Simulation summary

ordered In0.5Ga0.5O [Amm2] | r2SCAN meta-GGA | volume per atom 14.8 Å3/atom